Simulation summary

Within r2SCAN, AuAg2Mg8 [C2/m] is found to have a width of hyperbolic range of 0.00 eV and a mean interband ε2 from 800 to 2500 nm of 41.

Within r2SCAN+U+rVV10 shifted to the HSE06 gap, MnPbTlCl5 [C2/c] is found to have a refractive index at long wavelengths of 1.88, an electronic permittivity of 3.54, a refractive index at 589 nm of 1.93, a birefringence at long wavelengths of 0.050, a birefringence at 589 nm of 0.056 and a Abbe number of 24.

Zn4YBa [P6/mmm] was studied in r2SCAN, where its wavelength (dip in reflectance) equals 430 nm and its reflectance (dip in reflectance) equals 38 %.

RbKIn2Cl8 [I-4] was studied in r2SCAN+rVV10, where its hole mass (in the ab plane) equals 4.3 m_e.

Within r2SCAN, Ag4CaSb2 [R-3m] is found to have a states at the Fermi level of 0.13 per eV per atom.

Within HSE06, La3Si2O8Cl [C2/c] is found to have a calculated least direct gap of 6.92 eV and a calculated band gap with spin-orbit coupling of 6.83 eV.

Within r2SCAN, InMnPd2 [P4/mmm] is found to have an electrons per atom (filled shells, In 5p) of 2.4 and a band centre from the Fermi level (filled shells, In 5p) of -3.60 eV.

γ-manganese sulfide [P6_3mc] was studied in r2SCAN, where its hole mass (in the ab plane) equals 3.8 m_e and its hole mass (along c) equals 4.0 m_e.